DFT results

At the r2SCAN meta-GGA level, β-Ti3Au [Pm-3n] shows a shear modulus μ of 77 GPa and a Young's modulus of 197 GPa.
According to HSE06 hybrid DFT, sodium perchlorate [P-43m] has a formation energy from the elements of -0.49 eV per atom. In experiments on NaClO4 (Cmcm), the formation enthalpy is -0.6621 eV/atom (298 K).
According to PBEsol+U+V (U and V by linear response), BaNi4O8 [R-3m] (element: Ni) has a fundamental gap from Hubbard-corrected PBEsol (PBEsol+U+V) of 1.13 eV.
At the r2SCAN meta-GGA level, Ba2LaMg3 [P63/mmc] shows a formation energy from the elements of 0.00 eV per atom.